Calculated properties

DD-PBE0 on HSE06 geometries predicts that Al on Hf's site next to Nb on Hf's site in monoclinic HfO2 [P21/c] (charge -1, spin 1/2, about C1 symmetry, nucleus: O with 1 Nb at 2.03 Å and 2 Hf at 2.08 to 2.10 Å, 2.03 Å from the atom with the most spin) has an isotropic hyperfine parameter a for ¹⁷O of 2.48 MHz, an anisotropic ¹⁷O hyperfine coupling constant b (A∥ = a + 2b) of -4.49 MHz, a ¹⁷O C<sub>Q</sub> of 2.56 MHz and a spin density integrated over the atom's Voronoi cell of 0.035 electrons.

hybrid DFT (HSE06) predicts that a niobium–fluorine defect pair (Nb<sub>Zr</sub>–F<sub>i</sub>) in monoclinic ZrO<sub>2</sub> (charge -2, spin 1, about C1 symmetry, nucleus: O with 3 Zr at 2.15 to 2.26 Å and 1 Nb at 2.18 Å, 2.18 Å from the atom with the most spin) has an isotropic hyperfine parameter a for ¹⁷O of 0.93 MHz, an anisotropic ¹⁷O hyperfine coupling constant b (A∥ = a + 2b) of 2.09 MHz, a ¹⁷O C<sub>Q</sub> of 0.97 MHz, an asymmetry parameter η of 0.86, a spin density integrated over the atom's Voronoi cell of 0.065 electrons and a l = 1 component of the spin population in the atom's PAW sphere of 0.012 electrons.

hybrid DFT (HSE06) gives Cr on Hf's site in HfZrO4 [Pc] (polar orthorhombic phase, Hf and Zr in alternate (001) planes, charge +1, spin 1/2, about C1 symmetry, nucleus: O with 1 Cr at 1.83 Å, 1 Hf at 2.09 Å and 1 Zr at 2.24 Å, 1.83 Å from the atom with the most spin) (remark: may be spin-contaminated) an isotropic hyperfine parameter a for ¹⁷O of 4.37 MHz, an anisotropic ¹⁷O hyperfine coupling constant b (A∥ = a + 2b) of -5.56 MHz, a ¹⁷O C<sub>Q</sub> of -4.03 MHz, an asymmetry parameter η of 0.27, a spin density integrated over the atom's Voronoi cell of -0.002 electrons and a spin-up minus spin-down s occupation in the atom's PAW sphere of -0.001 electrons.

hybrid DFT (HSE06) predicts that a hafnium–magnesium defect pair (Hf<sub>Al</sub>–Mg<sub>Al</sub>) in theta-Al<sub>2</sub>O<sub>3</sub> (charge +1, spin 1/2, on the Al site with 6 O at a mean 1.93 Å and the Al site with 6 O at a mean 1.93 Å, about C1 symmetry, nucleus: O with 3 Al at 1.76 to 1.89 Å, 2.93 Å from the atom with the most spin) (remark: HSE06, which gave the structure, may spread the hole too far) has an isotropic hyperfine parameter a for ¹⁷O of -6.24 MHz, an anisotropic ¹⁷O hyperfine coupling constant b (A∥ = a + 2b) of -6.78 MHz, a ¹⁷O C<sub>Q</sub> of 2.43 MHz, an asymmetry parameter η of 0.28, a spin density integrated over the atom's Voronoi cell of 0.037 electrons and a spin-up minus spin-down s occupation in the atom's PAW sphere of 0.001 electrons.